Simulation summary

| Formula | Symmetry | Theory | Result | expt. |
|---|---|---|---|---|
| CsNi12CuZn9Sb2 | P4/mmm | r2SCAN | density 8.04 g/cm³; cohesive energy per atom 3.38 eV atom⁻¹; Fermi-level density of states 0.316 per eV per atom | - |
| LaLu3Pa4O16 | P-4m2 | HSE06 | density 9.96 g/cm³; energy above the lowest-energy combination of other phases 23 meV per atom | - |
| Ti2B2C | R-3m | r2SCAN | density 4.68 g/cm³; energy above the lowest-energy combination of other phases 9 meV per atom; cohesive energy per atom 6.93 eV atom⁻¹; Fermi-level density of states 0.10 per eV per atom | - |
| NbPt2 | Immm | r2SCAN | density 16.90 g/cm³; energy above the lowest-energy combination of other phases -47 meV per atom; cohesive energy per atom 6.68 eV atom⁻¹; Fermi-level density of states 0.54 per eV per atom | - |
| SrY2Sc7As2S8 | C2/m | r2SCAN | density 4.14 g/cm³; energy above the lowest-energy combination of other phases 54 meV per atom; cohesive energy per atom 5.43 eV atom⁻¹; Fermi-level density of states 0.46 per eV per atom | - |
| TaO | Pm-3m | PBEsol | density 13.33 g/cm³; energy above the lowest-energy combination of other phases -11 meV per atom; Fermi-level density of states 0.31 per eV per atom | - |
| Nb9As4S8 | P-62m | B3LYP | density 5.95 g/cm³ | - |
| SrAgSn3 | I4mm | r2SCAN | density 6.51 g/cm³; energy above the lowest-energy combination of other phases 42 meV per atom; cohesive energy per atom 3.22 eV atom⁻¹; Fermi-level density of states 0.26 per eV per atom | - |
| La6RuI10 | P-1 | r2SCAN+rVV10 | density 5.11 g/cm³; energy above the lowest-energy combination of other phases 17 meV per atom; cohesive energy per atom 4.23 eV atom⁻¹ | - |
| Hf2Nb4Ge6Sb5Te | P4mm | r2SCAN | density 8.87 g/cm³; cohesive energy per atom 4.70 eV atom⁻¹; Fermi-level density of states 0.295 per eV per atom | - |
| CsYO2 | P63/mmc | r2SCAN | density 5.70 g/cm³; energy above the lowest-energy combination of other phases -41 meV per atom; cohesive energy per atom 5.50 eV atom⁻¹ | - |
| H6Si2C2O3 | C2 | r2SCAN+rVV10 | density 1.56 g/cm³; energy above the lowest-energy combination of other phases 27 meV per atom; cohesive energy per atom 4.87 eV atom⁻¹ | - |
| tetragonal W5Si3 | - | r2SCAN | density 14.58 g/cm³; energy above the lowest-energy combination of other phases 20 meV per atom; cohesive energy per atom 6.89 eV atom⁻¹; Fermi-level density of states 0.46 per eV per atom | density 14.4 g/cm³ (298 K) |
| BeTe | P63mc | r2SCAN+rVV10 | density 5.07 g/cm³; energy above the lowest-energy combination of other phases -459 meV per atom; cohesive energy per atom 3.65 eV atom⁻¹ | BeTe (F-43m): cohesive energy 661 kJ/mol (heats of formation); BeTe (zincblende, F-43m): density 5.09 g/cm³ (calculated (X-ray) density) |
| La4CuAu2As8 | C2 | r2SCAN | density 7.54 g/cm³; energy above the lowest-energy combination of other phases 64 meV per atom; cohesive energy per atom 4.25 eV atom⁻¹; Fermi-level density of states 0.35 per eV per atom | - |
| MgAl2SnN4 | Pc | r2SCAN+rVV10 | density 4.40 g/cm³; energy above the lowest-energy combination of other phases 8 meV per atom; cohesive energy per atom 5.11 eV atom⁻¹ | - |
| CsBa2BiI2 | P-3m1 | r2SCAN+rVV10 | density 4.91 g/cm³; energy above the lowest-energy combination of other phases 17 meV per atom; cohesive energy per atom 3.42 eV atom⁻¹ | - |
| NiCu4Zn | C2 | r2SCAN | density 9.10 g/cm³; energy above the lowest-energy combination of other phases 29 meV per atom; cohesive energy per atom 3.67 eV atom⁻¹; Fermi-level density of states 0.36 per eV per atom | - |
| Ag2CdSiS4 | P21 | r2SCAN | density 4.50 g/cm³; energy above the lowest-energy combination of other phases 7 meV per atom; cohesive energy per atom 3.48 eV atom⁻¹ | - |
| HfNbC | P3m1 | r2SCAN | density 10.40 g/cm³; energy above the lowest-energy combination of other phases 97 meV per atom; cohesive energy per atom 7.44 eV atom⁻¹; Fermi-level density of states 0.63 per eV per atom | - |
| Y4MnS7 | Cm | r2SCAN | density 3.99 g/cm³; energy above the lowest-energy combination of other phases 34 meV per atom; cohesive energy per atom 5.53 eV atom⁻¹ | Y4MnS7 (monoclinic, Y5S7 type, C2/m): density 4 g/cm³ (X-ray density) |
| La24V7BO48 | Pm | HSE06 | density 5.88 g/cm³; energy above the lowest-energy combination of other phases 67 meV per atom | - |
| Na2Sr4Zn5Si5 | R3m | r2SCAN+rVV10 | density 3.93 g/cm³; cohesive energy per atom 3.07 eV atom⁻¹; Fermi-level density of states 0.188 per eV per atom | - |
| YAlO3 | Pnma | r2SCAN | density 5.35 g/cm³; energy above the lowest-energy combination of other phases -2 meV per atom; cohesive energy per atom 6.88 eV atom⁻¹ | density 5.37 g/cm³ (perovskite, single crystal) |